Calculated properties

Q: What does GGA-PBEsol give for Hg$_2$CdZnTe$_4$ (P$\bar{4}$2m, #111)?
A: The alloy formation enthalpy from the P$\bar{4}$3m parent compounds ZnHg$_3$Te$_4$ and ZnCd$_3$Te$_4$ is 1.806 meV/atom.